Computed values

[GAM] MgSc₂Sn (P4/mmm): density of states N(E) averaged over approximately EF ± 0.4 eV = 0.996 states/eV per atom
[LDA] ordered Ge₁.₅Si₂.₅C₃ (P1): density of states N(E) averaged over approximately EF ± 0.4 eV = 0.111 states/eV per atom
[LDA] Ag (Fm-3m), Pb substituting for Ag, 1 in 27 (remark: doubtful): density of states N(E) averaged over approximately EF ± 0.4 eV = 0.286 states/eV per atom
[r2SCAN] YCu3O4 (Pm-3n), neutral Y vacancy, 32-atom cell: density of states N(E) averaged over approximately EF ± 0.4 eV = 0.444 states/eV per atom
[r2SCAN] Sc4Ir2Au (R-3m), Cd substituting for Au, 1 in 4: density of states N(E) averaged over approximately EF ± 0.4 eV = 0.555 states/eV per atom
[PBEsol] LaPd₉In₂ (P4/mmm): density of states N(E) averaged over approximately EF ± 0.4 eV = 0.680 states/eV per atom
[LAK] LaPt4Pd (P6/mmm): density of states N(E) averaged over approximately EF ± 0.4 eV = 0.627 states/eV per atom
[r2SCAN] V₄C₂PS (P-6m2), N substitutional on C, 1 out of 8: density of states N(E) averaged over approximately EF ± 0.4 eV = 0.610 states/eV per atom
[rSCAN] Zr₂WCr₃ (R-3m): density of states N(E) averaged over approximately EF ± 0.4 eV = 0.718 states/eV per atom
[r2SCAN] Ti₃Co₂Ru₂Al (C2/m): density of states N(E) averaged over approximately EF ± 0.4 eV = 0.362 states/eV per atom, degree of spin polarisation around EF = 64.62 %, maximum atom-resolved spin moment = 1.085 Bohr magnetons, energy relative to the composition-weighted average of Ti₃Ru₄Al and Ti₃Co₄Al in their I4/mmm forms = 21.36 meV/atom
[HSE12s] V₇Sn (I4/mmm), Cr substitutional on vanadium (8-fold site), 1 out of 28: density of states N(E) averaged over approximately EF ± 0.4 eV = 0.753 states/eV per atom
[HSE06] Sc₃Rh₄Cu (R-3m), neutral Sc antisite on the Rh site (14-fold site), cell size N_atoms = 32: density of states N(E) averaged over approximately EF ± 0.4 eV = 0.331 states/eV per atom
[r2SCAN] Ni₃Au₃InSn₅ (P3m1), neutral Au monovacancy (site 2 of 3), cell size N_atoms = 36: density of states N(E) averaged over approximately EF ± 0.4 eV = 0.447 states/eV per atom
[HSEsol] CaRuPd2Ga4 (R-3m): density of states N(E) averaged over approximately EF ± 0.4 eV = 0.287 states/eV per atom
[HSE06] Ba₂Au₄Sn₃Sb (C222), In substitutional on Au (site 1 of 3), 1 out of 12: density of states N(E) averaged over approximately EF ± 0.4 eV = 0.334 states/eV per atom
[r2SCAN+rVV10] PdNb₂Te₄Se₂ (Cm): density of states N(E) averaged over approximately EF ± 0.4 eV = 0.255 states/eV per atom, energy relative to the composition-weighted average of PdNb₂Se₆ and PdNb₂Te₆ in their C2/m forms = 1.652 meV/atom